DFT results

RuCo (Cmmm) was studied in GGA-PBE, where its electronic density of states near the Fermi level (within about 0.2 eV) equals 1.603 states/eV per atom, its mean Fermi speed equals 3.316 10⁵ m/s, its degree of spin polarisation around EF equals -18.40 %, its largest single-site spin moment (m_max) equals 1.756 Bohr magnetons and its ΔE relative to the CuPt-type structure equals 172.1 meV atom⁻¹.
Within revPBE+D3, Cd3Ga5 (Pmm2) (remark: doubtful: it includes the strain energy of another functional's geometry) is found to have an E_f of -0.01 eV atom⁻¹.